Computed values

r²SCAN+rVV10 and r²SCAN gives GeAsP (C2) a single-crystal elastic constant C46 of -11.9 GPa.

r²SCAN+rVV10 gives Ag2MnInSe4 (I-4) an Ag phonon band center of 81 1/cm, a Mn phonon band center of 176 1/cm, an In phonon band center of 117 1/cm and a Se phonon band center of 140 1/cm.